Simulation summary

- rutile titania, Ir_Ti, charge +2, spin 3/2, about D2h symmetry, nucleus: Ti with 6 O at 1.93 to 2.06 Å, 3.63 Å from the atom with the most spin, mean of 4 alike: HSE06 (remark: not checked against measurements) quadrupole coupling eQVzz/h of ⁴⁷Ti -22.6 MHz, field-gradient asymmetry η 0.86
- t-zirconium oxide, Be_Zr: r²SCAN with HSE06 band edges (remark: a further charge may be stable) highest stable charge 4 e, lowest stable charge -2 e
- tetragonal moly disilicide in I4/mmm, Co_i diffusion: PBEsol on r²SCAN geometries (remark: not checked against measurements; may not be converged with the cell's size) solution energy at the highest saddle (against bulk Co) 5.43 eV
- amorphous In-Zn oxide (In:Zn = 5:1), 60 In atoms, defect-free, quenched sample 5: LAK on r²SCAN geometries (remark: such values missed their lab check, which had only other elements; a learned potential made the glass) mean size of the quadrupole coupling C_Q of ¹¹⁵In (over all) 201 MHz, mean size of the quadrupole coupling C_Q of ¹¹⁵In (over the 26 bonded to 5 O) 212 MHz, mean size of the quadrupole coupling C_Q of ¹¹⁵In (over the 32 bonded to 6 O) 186 MHz
- gaseous S(OtBu)2, name: bis(tert-butoxo)sulfur: ωB97M-V without VV10//ωB97X-D3(BJ) (remark: not checked against measurements) mean static electronic polarizability 19.4 Å³
- GaN(10-10) passivated with one NH2 group on every outermost Ga and one H atom on every outermost N, band of the antisymmetric Ga-N stretch of NH bonded to three Ga (mixed with the Ga-N stretch of NH2 bonded to Ga; 11 modes per cell), supercell cross-section 1.0 nm²: PBEsol mean length of the stretching bonds 1.949 Å
- α-cristobalite SiO2(101) surface with 4.9 single silanol groups per nm², band of the rock of NH2 bonded to Hf (mixed with the Hf-N stretch of NH2 bonded to Hf; 2 modes per cell) at the reacting site after the step O-HfBr3* + NH3 → O-HfBr2(NH2)* + HBr (earlier: HfBr4 binds at O-H and loses Br as HBr), supercell cross-section 1.6 nm²: r²SCAN+rVV10 (remark: not checked against measurements; the product may have lower forms; less sure, as it couples to atoms that were held) infrared intensity (per cell, field normal to the surface) 2.0 km/mol
- Hf(NH3)I2 adsorbed on the Hf/N termination of HfN(100): RPBE//rev-vdW-DF2 (remark: the same calculation in rev-vdW-DF2 missed its lab check) formation energy (against Hf(s), HI(g), NH3(g) and H2(g)) -3.72 eV
- amorphous In-Ga-Zn oxide (In:Ga:Zn = 5:1:6), O atom (neighbours Zn at 1.96 Å (which has 5 O), Zn at 1.98 Å (3 O), Zn at 1.99 Å (5 O), Zn at 2.30 Å (5 O), Zn at 2.44 Å (5 O); 3.79 Å from the defect) at an O vacancy holding one H (charge -1; as H on metal; the missing O was bonded to 2 In and 2 Zn; nearest metals Zn at 2.0 Å, In at 2.0 Å, Zn at 2.2 Å, In at 2.4 Å and Zn at 3.1 Å): r2SCAN (remark: not checked against measurements; a learned potential made the glass; it may ionize in a larger cell; metals trap two of the electrons, and in HSE06 such forms are almost never as stable as charge +1; without the cell's charged background, about 0.2 eV higher per unit of positive charge; with the core hole its sign may differ) initial-state O 1s binding-energy shift (relative to its element's mean in the defect-free film) -0.74 eV, initial-state O 1s binding-energy shift (relative to the same atom without the defect) -0.67 eV
- gas-phase oxygen atom transfer (OAT) reaction of Ir(CH2CHCH2)(CO)3 with N2O forming IrO(CH2CHCH2)(CO)3 and N2: ωB97X-D3(BJ) (remark: a species has a lower, rearranged form) reaction entropy at 298 K and 1 bar 20.3 J/(mol K), zero-point contribution to the reaction enthalpy -9.5 kJ/mol
- amorphous In-Zn oxide (In:Zn = 1:5), Zn atom (bonded to 4 O; to 5 O without the defect; 3.47 Å from the defect) at an O vacancy holding two H (charge 0; as two H on metals; the missing O was bonded to 4 Zn; nearest metals Zn at 1.9 Å, Zn at 1.9 Å, Zn at 2.3 Å, Zn at 2.4 Å and Zn at 3.1 Å): r2SCAN (remark: not checked against measurements; a learned potential made the glass; with the core hole its sign may differ) initial-state Zn 1s binding-energy shift (relative to its element's mean in the defect-free film) 0.13 eV, initial-state Zn 1s binding-energy shift (relative to the same atom without the defect) 0.25 eV
- single yttrium adatom on the clean tantalum-terminated (0001) surface of θ-TaN: r²SCAN+rVV10 (remark: this method missed its lab check on metal adatoms; the program warned about an electronic state; the slab's magnetism may be an artefact) adsorption energy from the free atom (negative if bound) -5.501 eV
- hexagonal lanthanum(III) oxide in P-3m1, nearest-neighbor Al_La–N_O pair, charge -1, at a 4-fold site of O, C1 but nearly Cs symmetry, local vibrational mode: the 2nd highest of 4, mainly a stretch of O-Al: r2SCAN (remark: its lab check passed, but had no case like this) isotope shift of the harmonic wavenumber (¹⁸O in place of ¹⁶O at an O 1.82 Å from the defect's Al) -18.6 cm-1
- hydroxyl-terminated monoclinic HfO2 (-111) (terminal OH: 2.3 nm⁻², bridging OH: 2.3 nm⁻², H2O: 2.3 nm⁻²), surface O atom (bonded to 3 Hf, and to O of the adsorbate; 1.7 Å below the adsorbate-free surface's top heavy atom) beside adsorbed atomic O, coverage = 0.76/nm2: PBEsol ΔSCF on r²SCAN+rVV10 geometries (remark: its lab check passed, but had no case like this; less sure, as electrons probably drifted into a level that the hole pulls down) core-level O 1s binding energy (from the vacuum level of the adsorbate-free surface, calibrated to one measured line) 537.37 eV, core-level O 1s binding-energy shift (relative to the substrate's own line) 2.48 eV
- cubic cobalt disilicide in Fm-3m, interstitial vanadium diffusion: r2SCAN Bader charge of V (in the lowest state) 0.98 e, magnetic moment of V (in the lowest state) 0 μB, relaxation volume (in the lowest state) 8.5 Å³, shortest V-Si distance (in the lowest state) 2.44 Å, shortest V-Co distance (in the lowest state) 2.62 Å
- Zn_Si point defect close to the interface of amorphous SiO2 on amorphous InGaZnO4, 4-coordinated site (all O) in amorphous SiO2, 2.3 Å away from interface 1: r2SCAN (remark: one site in one model; includes a wider rearrangement of the stack; involves a charge at which the stack's own anions bond to each other; not converged with the cell's size; the same calculation in HSE06 missed its lab check) effective correlation energy U (charge 0) 0.98 eV, effective correlation energy U (charge -1) 0.41 eV
- monoclinic HfO2(001)/amorphous SiO2 stack, Hf atom (bonded to 4 O at 1.94 to 2.23 Å and 1 Hf at 3.23 Å; 1.7 Å from the defect's centre; 1.0 Å into the monoclinic HfO2 from the interface) at an O vacancy (charge 0; 0.8 Å into the monoclinic HfO2 from the interface) in a stack: r²SCAN ΔSCF on HSE06 geometries (remark: atoms' shifts narrowly missed their lab check; one small model of the interface; the frozen core made Hf's shifts 21% too large in test molecules) core-level Hf 4f binding-energy shift (relative to the same atom without the defect) -0.57 eV
- 4H-SiC(0001), with one OH on each top Si atom, ordered monolayer of the silanetriol C11H26O3Si (O-H* + R-Si(OH)3 → O-Si(OH)2R* + H2O, R = undecyl), packing density 4.07 molecules/nm², 1 per supercell: rev-vdW-DF2 (remark: not checked against measurements; on the hexagonally stacked one of this polytype's two terraces; the silanes aren't cross-linked) reaction energy per molecule (from the uncoated surface and the gas, negative if favourable) -1.26 eV, reaction energy per area (from the uncoated surface and the gas, negative if favourable) -5.1 eV/nm²
- Sb_6 on clean Si(100)-p(2×2) with buckled dimers, best structure from the search, no reaction with the substrate: HSE06+D3(BJ)//r²SCAN+rVV10 (remark: the same calculation in r2SCAN+rVV10 missed its lab check) binding energy per atom against free atoms (positive if bound) 3.71 eV, energy to split into adsorbed clusters of 4 and 2 atoms -0.10 eV
- alpha-aluminium oxide, nearest-neighbor N_O–Si_Al pair, net charge -2 e: r2SCAN Bader charge of O (mean over 2 atoms 2.0 Å from the defect's centre) -1.70 e, Bader charge of Al (one atom 2.4 Å from the defect's centre) 2.50 e, Bader charge of Al (one atom 2.5 Å from the defect's centre) 2.49 e, Bader charge of O (mean over 2 atoms 2.6 Å from the defect's centre) -1.65 e, Bader charge of Al (one atom 2.7 Å from the defect's centre) 2.50 e, Bader charge of O (mean over 3 atoms 2.9 Å from the defect's centre) -1.69 e
- hafnium zirconate in Pc, nearest-neighbor Si_Hf–V_O pair, polar orthorhombic phase, Hf and Zr in alternate (001) planes, charge +1, spin 1/2, on the O site with 2 Hf and 2 Zr at a mean 2.19 Å, about C1 symmetry, nucleus: Zr with 6 O at 2.04 to 2.26 Å, 3.49 Å from the atom with the most spin: DD-PBE0 on HSE06 geometries (remark: hardly checked against measurements for such a metal; this charge is never the stable one; much of the isotropic part may be the PAW potential's error; the isotropic part is numerically unsure by about 3 MHz; the orbital term is left out, and may be large; the isotropic part lacks core polarization) isotropic ⁹¹Zr hyperfine coupling a -50.6 MHz
- clean Al(111), C atom (bonded to 2 H, N and C; one of 4 alike) of intact adsorbed Hf(NEtMe)4, coverage = 0.69/nm2: RPBE ΔSCF on r²SCAN+rVV10 geometries (remark: its lab check passed, but had no case like this) core-level C 1s binding energy (from the Fermi level, calibrated to one measured line) 286.01 eV
- gas-phase reaction Hf(OMe)3(OSiMe3) → Hf(OMe)3 + OSiMe3: a collision-limit estimate on ωB97M-V//PBE0-D3(BJ) (remark: not checked against measurements) log10 of an upper bound on the high-pressure rate constant in s⁻¹ (200 °C) -42.5, log10 of an upper bound on the high-pressure rate constant in s⁻¹ (300 °C) -31.5, log10 of an upper bound on the high-pressure rate constant in s⁻¹ (400 °C) -23.7
- clean AlN(10-10), Ga atom (in C4H10Ga; bonded to 2 C, and to 2 N and Al of the surface) of reacted GaEt3 (split into C4H10Ga (on Al and N) and C2H5 (on Al)), coverage = 1.08/nm2: r²SCAN+rVV10 (remark: other products may be lower) shortest bond length Ga-C 1.99 Å, longest bond length Ga-C 2.01 Å, shortest bond length Ga-N (to the surface) 2.06 Å, longest bond length Ga-N (to the surface) 2.10 Å, bond length Ga-Al (to the surface) 2.58 Å, height above the adsorbate-free surface's top heavy atom 1.6 Å
- H interstitial impurity inside a free-standing octahedral (1T) ZrSe2 monolayer: HSE06 (remark: depends on the cell's size; the same atoms are lower as another defect; not checked against measurements) formation energy when neutral (from H2 gas) 1.57 eV
- dimer-reconstructed Ge(100)-(2×1) surface with each dimer atom capped by one H, etch step I(g) → I (on its neighbour Ge), with the surface's Ge-Ge (the named bond) parted, and Ge-H formed (the first reaction of I• near the Ge-Ge dimer bond of (*Ge)2(*GeH)GeI), 1.28 nm^2 surface supercell: HSE06-D3(BJ)//r²SCAN+rVV10 with a ωB97M-V cluster correction (remark: r2SCAN+rVV10 missed its lab check on barriers; a barrierless path may exist; another bond may react more easily; its electronic state is in doubt; semilocal DFT tends to lower or remove radicals' barriers) reverse barrier 0.38 eV
- hexacoordinate site on the (100) face of ScF3, reaction Sc(HCOO)* + F* + HCOOH(g) → Sc(HCOO)2* + HF(g) at a top Sc atom (originally bonded to 6 F), 1.62 nm^2 surface supercell: r²SCAN+rVV10 (remark: not checked against measurements) reaction energy of the ligand's uptake -0.17 eV
- clean Ru(0001), O atom (bonded to C) of intact adsorbed Co(CO)3(NO), coverage = 0.99/nm2: PBEsol ΔSCF on r²SCAN+rVV10 geometries (remark: its lab check passed, but had no case like this; partly dissociated, with a bond stretched by over 18%; a charge-transfer final state, so the main line may lie higher) core-level O 1s binding energy (from the Fermi level, calibrated to one measured line) 532.44 eV
- zinc-blende InP in F-43m, Cd on In's site next to a vacancy of P, charge 0: r2SCAN (remark: the vacancy's electrons may be shared out unevenly) Bader charge of In (mean over 3 atoms 5.1 Å from the defect's centre) 0.82 e, Bader charge of P (mean over 2 atoms 5.4 Å from the defect's centre) -0.82 e, Bader charge of P (one atom 5.5 Å from the defect's centre) -0.81 e
- InAlP2 (P-4m2) with Se on 3.12% of the P sites (6.8×10²⁰ cm⁻³), ordered alloy, periodic array of neutral dopants, at the undoped r2SCAN lattice, no spin-orbit coupling: LAK on r²SCAN geometries (remark: the same calculation in HSE06 missed its lab check; the sampled k-points may miss some valleys) optical effective mass (undoped host with as many electrons in jellium) 0.463 m_e, unscreened plasma energy (undoped host with as many electrons in jellium) 1.42 eV
- C5H4Et adsorbed on Rh(100), cell cross-section 1.16 nm^2: r²SCAN+rVV10//rev-vdW-DF2 (remark: not checked against measurements) mean formation energy per adsorbate (0.9 per nm², against CH4(g) and H2(g)) 4.70 eV, mean formation energy per adsorbate (1.7 per nm², against CH4(g) and H2(g)) 4.74 eV, mean formation energy per adsorbate (2.6 per nm², against CH4(g) and H2(g)) 4.96 eV, mean formation energy per adsorbate (3.4 per nm², against CH4(g) and H2(g)) 5.38 eV
- C in Fd-3m, Hg on C's site, charge -1, spin 1/2, about C3v symmetry, nucleus: C with 4 C at 1.52 to 1.54 Å, 3.67 Å from the atom with the most spin, mean of 3 alike: HSE06 principal ¹³C hyperfine value (smallest in size) 5.23 MHz, principal ¹³C hyperfine value (middle in size) 5.37 MHz, principal ¹³C hyperfine value (largest in size) 8.87 MHz, core-polarization part of the isotropic ¹³C hyperfine coupling -0.90 MHz